Calculated properties

We ran r²SCAN on the (0001) surface of BaSr2(PO4)2 (R-3m) and found that its surface energy per unit area is 0.58 J/m2. We ran r²SCAN on the (110) surface of SrReN3 (C2/c) and found that its surface energy per unit area is 0.59 J/m2. We ran r²SCAN on W₂Mo₃(114) (#139) and found that its surface energy per unit area is 3.49 J/m2. We ran r²SCAN on Sr₂₄Hf₆O₃₅S(210) (#1) and found that its surface energy per unit area is 0.83 J/m2. We ran r²SCAN on Nb₄CoSi(101) (#124) (spin polarisation off) and found that its surface energy per unit area is 2.59 J/m2. When the (10-17) surface of TlY(BO3)2 (R-3) is calculated with r²SCAN (remark: perhaps lowered by a distortion), the surface energy per unit area is 0.85 J/m2. When the (101) surface of (XeF2)8(PF5)(IF5)7 (I4) is calculated with r²SCAN+rVV10, the surface energy per unit area is 0.17 J/m2. We ran r²SCAN on Cu₂CdGeTe₂S₂(010) (#31) and found that its surface energy per unit area is 0.16 J/m2. When the (0001) surface of CaNi2Al (P63/mmc) (no spin) is calculated with r²SCAN, the surface energy per unit area is 1.07 J/m2. When Al₂Te₃(01-15) (#166) is calculated with r²SCAN+D4 (remark: perhaps lowered by a distortion), the surface energy per unit area is 0.20 J/m2. We ran r²SCAN on AgBe₁₆Sn₁₅As₃₂(110) (#81) and found that its surface energy per unit area is 0.80 J/m2. When PbMg₇Zn₁₆S₂₄(12-1) (#6) is calculated with r²SCAN, the surface energy per unit area is 0.49 J/m2.